Compound  Symmetry  Case  expt.  Method  Remark  Result
trigonal ordered Cd0.5Zn0.5S  P3m1, no. 156  -  -  PBEsol on HSE06 bands with spin–orbit coupling  -  μn (directional avg., T = 300 K) 374.7 cm²/Vs; μe,ab (300 K) 359.4 cm²/Vs; 300 K electron mobility along the crystallographic c-axis 405.5 cm²/Vs; average electron mobility μe parallel to the strain plane at 300 K 359.4 cm²/Vs; cross-plane electron mobility (normal to the strained plane, 300 K) 405.5 cm²/Vs; direction-averaged hole drift mobility at 300 K 25.47 cm²/Vs
wurtzite aluminum arsenide  -  -3.6% uniaxial strain along [0001]  unstrained AlAs (cubic, F-43m): electron mobility 180 cm²/(V s) (300 K); unstrained AlAs (zincblende, F-43m): hole mobility 0.02 m²/(V s) (298 K)  PBEsol on HSE06 bands with spin–orbit coupling  -  μn (directional avg., T = 300 K) 513.1 cm²/Vs; electron mobility along the stress direction at 300 K 161.7 cm²/Vs; electron mobility μe at 300 K averaged over directions normal to the stress axis 688.9 cm²/Vs; direction-averaged hole drift mobility at 300 K 375.4 cm²/Vs
Al3P2As  I-4m2  -  -  PBEsol on HSE06 bands with spin–orbit coupling  -  μn (directional avg., T = 300 K) 511.1 cm²/Vs; μe,ab (300 K) 495.0 cm²/Vs; 300 K electron mobility along the crystallographic c-axis 543.2 cm²/Vs; average electron mobility μe parallel to the strain plane at 300 K 495.0 cm²/Vs; cross-plane electron mobility (normal to the strained plane, 300 K) 543.2 cm²/Vs; direction-averaged hole drift mobility at 300 K 155.4 cm²/Vs
tetragonal magnesium boron nitride  P4/mmm, no. 123  +1% biaxial strain in the (001) plane  -  PBEsol on HSE06 bands with spin–orbit coupling  -  μn (directional avg., T = 300 K) 168.1 cm²/Vs; average electron mobility μe parallel to the strain plane at 300 K 202.1 cm²/Vs; cross-plane electron mobility (normal to the strained plane, 300 K) 100.1 cm²/Vs
tetragonal yttrium scandium indium nitride YScInN3  I4mm, no. 107  -  -  PBEsol on HSE06 bands with spin–orbit coupling  doubtful  μn (directional avg., T = 300 K) 154.2 cm²/Vs; μe,ab (300 K) 230.6 cm²/Vs; 300 K electron mobility along the crystallographic c-axis 1.622 cm²/Vs; average electron mobility μe parallel to the strain plane at 300 K 230.6 cm²/Vs; cross-plane electron mobility (normal to the strained plane, 300 K) 1.622 cm²/Vs; direction-averaged hole drift mobility at 300 K 97.03 cm²/Vs
BaCaLi2P2  P-3m1  -  -  PBEsol on HSE06 bands with spin–orbit coupling  -  μn (directional avg., T = 300 K) 42.54 cm²/Vs; μe,ab (300 K) 54.67 cm²/Vs; 300 K electron mobility along the crystallographic c-axis 18.27 cm²/Vs; direction-averaged hole drift mobility at 300 K 102.9 cm²/Vs; basal-plane hole mobility at 300 K 70.89 cm²/Vs; hole drift mobility μp (∥ c, T = 300 K) 166.8 cm²/Vs
tetragonal ordered Cd0.25Zn0.75O  P-4m2, no. 115  -  -  PBEsol on HSE06 bands with spin–orbit coupling  -  μn (directional avg., T = 300 K) 296.2 cm²/Vs; μe,ab (300 K) 296.5 cm²/Vs; 300 K electron mobility along the crystallographic c-axis 295.6 cm²/Vs
trigonal Se  P3121  -  electron mobility 2 cm²/(V s) (293 K), hole mobility 5 cm²/(V s) (gray, 298 K)  PBEsol on HSE06 bands with spin–orbit coupling  -  μn (directional avg., T = 300 K) 295.2 cm²/Vs; μe,ab (300 K) 193.5 cm²/Vs; 300 K electron mobility along the crystallographic c-axis 498.6 cm²/Vs; average electron mobility μe parallel to the strain plane at 300 K 346.1 cm²/Vs; cross-plane electron mobility (normal to the strained plane, 300 K) 193.5 cm²/Vs; direction-averaged hole drift mobility at 300 K 49.12 cm²/Vs